{"formula": "α-quartz SiO2", "sg": "P3221", "case": "As on Si's site next to Ge on Si's site, charge 0, spin 1/2, about C1 symmetry, nucleus: O with 1 Si at 1.63 Å and 1 As at 1.81 Å, 1.81 Å from the atom with the most spin", "xc": "DD-PBE0 on HSE06 geometries", "remark": "this charge is never the stable one", "¹⁷O isotropic hyperfine coupling constant [MHz]": -112, "anisotropic ¹⁷O hyperfine coupling constant b (A∥ = a + 2b) [MHz]": -43.8, "electric quadrupole interaction constant eQV_zz/h of O-17 [MHz]": -6.32, "N↑ − N↓ in the atom's Voronoi cell [electrons]": 0.244}
{"formula": "baddeleyite-type HfO2", "case": "H–C defect pair (H_i–C_O), charge 0, spin 1/2, on the O site with 3 Hf at a mean 2.08 Å, about C1 symmetry, nucleus: O with 4 Hf at 2.15 to 2.26 Å, 2.86 Å from the atom with the most spin", "xc": "hybrid DFT (HSE06)", "remark": "this charge is never the stable one", "¹⁷O isotropic hyperfine coupling constant [MHz]": -13.7, "anisotropic ¹⁷O hyperfine coupling constant b (A∥ = a + 2b) [MHz]": -4.54, "electric quadrupole interaction constant eQV_zz/h of O-17 [MHz]": -0.66, "ηQ": 0.72, "N↑ − N↓ in the atom's Voronoi cell [electrons]": 0.032, "s contribution to the site's PAW-sphere spin magnetisation [electrons]": 0.002}